Computed values

| Formula | Symmetry | Theory | Result |
|---|---|---|---|
| Cl9Cr2PbRb3 | C2 | r²SCAN+U+rVV10 | local magnetic moment on Cr 3.44 μ_B |
| CaNbO6Sr2 | P21/c | r2SCAN | local magnetic moment on Nb -0.03 μ_B |
| SbSnTi6 | Pm-3 | r2SCAN | local magnetic moment on Ti 0.73 μ_B; local magnetic moment on Sn -0.05 μ_B; local magnetic moment on Sb -0.05 μ_B |
| Mn9ScTi2 | R-3m | r2SCAN | local magnetic moment on Sc -0.15 μ_B; local magnetic moment on Ti -1.06 μ_B |